Computed values

## monoclinic In₃GaScAlP₆ (C2)
HSE06 results
volume per atom: 23.9 Å^3/atom

## Zr2Cu3Ga (Fmmm)
PET-OMat-S (machine-learned potential) results
volume per atom: 16.0 Å^3/atom

## tetragonal KNa₂AsS₄ (I4̄2m), neutral Va(As) defect, 32-atom host supercell, chemical potentials taken from the elemental phases
PBEsol results
formation enthalpy: 4.27 eV

## monoclinic PbCd₃Se₂S₂ (Cm)
optB86b-vdW results
remark: doubtful: it includes the strain energy of another functional's geometry
alloy formation enthalpy from the Cm parent compounds PbCd₃S₄ and PbCd₃Se₄: -8.158 meV atom⁻¹

## tetragonal LuCo₂Ge₂ (I4/mmm), In(Ge) defect, 1/10 substitution
r2SCAN results
substitutional energy: 1.74 eV

## chalcopyrite CGSe, Al(Ga) defect, 1/8 substitution
PBEsol results
computed width of the largest electronic gap close to EF: 0.223 eV
computed highest occupied to lowest unoccupied eigenvalue gap: 0.223 eV
experiment: undoped CuGaSe2 (I-42d): band gap = 1.68 eV (bulk)

## CsFeF4 (Pbcm)
HSE06 results
remark: not the ground state
computed width of the largest electronic gap close to EF: 3.794 eV
computed highest occupied to lowest unoccupied eigenvalue gap: 3.794 eV
max. atomic spin moment ms: 4.245 μ_B

## tetragonal Au₂In (I4/mcm)
GAM results
electronic density of states near the Fermi level (within about 0.2 eV): 0.275 states/eV per atom

## tetragonal Ba₅O₄ (I4/m)
r2SCAN results
E_form: -2.39 eV atom⁻¹

## monoclinic ScIBr (P2₁/m), two-dimensional structure, N = 4 layers
HSE06+D3(BJ) results
remark: doubtful: the cells may differ in a second way, such as a distortion that only some of them made, so their differences needn't come from the stated change
electronic density of states near the Fermi level (within about 0.2 eV): 0.489 states/eV per atom

## CaCu2O4 (Pmna), Cd substituting for Cu, 1 in 8
DD-r²SCANH results
computed width of the largest electronic gap close to EF: 1.753 eV
computed highest occupied to lowest unoccupied eigenvalue gap: 1.753 eV
total magnetic moment per cell: 1 μ_B
max. atomic spin moment ms: 0.449 μ_B

## tetragonal RuPtNi₂Al₄(110) surface (P4mm), slab thickness = 8.5 Å
r²SCAN+rVV10 results
work function: 4.93 eV